Calculated properties

Calculations on CsCeCo2Cl8 (R-3) with r2SCAN+U+rVV10 yield an energy above hull of 77 meV/atom and a density of 3.33 g/cm³.

Calculations on AgAl2O7B2 (No. 5) with r2SCAN yield an energy above hull of 108 meV/atom, a cohesive energy of 5.92 eV/atom and a density of 3.20 g/cm³.